Simulation summary

[ωB97M(2)//PBE0-D3(BJ)] gas-phase reaction Mo(NtBu)2(NMe2)2 + H2O → Mo(NtBu)2(NMe2)(OH) + HNMe2 (remark: not checked against measurements): ΔrH(298 K) = -13.4 kJ mol⁻¹